Simulation summary

Task: estimate the B3LYP-D4/C-PCM result for the intermediate in the aqueous cleavage of the In-N bond of InCl2(H2O)-NHIn(OH)2(H2O) (a cluster model of InN) by HF2⁻ (3 further explicit waters, etchant at 1 mol/L, a path on which the metal first binds the new group; at this point: with the bond whole and a new group other than water on the metal).
Answer: In–N distance to the leaving group 2.231 Å, length of the new In-F bond 2.140 Å and angle of the new bond relative to the bond to the leaving group 88 degrees